Simulation summary

1. short-circuited Cr(001)/BaTiO₃(001)/Cr(001) capacitor with a tetragonal P4mm film, 17 cation planes thick, ending in BaO, bcc Cr strained to fit the film, started as one domain, polarity named as it started: r2SCAN+rVV10 (remark: not checked against measurements; the film split into two opposed domains, so its polarization and field are only means; carriers spilled into the film in r2SCAN+rVV10, so barriers and fields reflect a pinned band edge, not the interface; rough, as the potential in the film isn't linear) electric displacement field at the center of the film 5.7 μC/cm2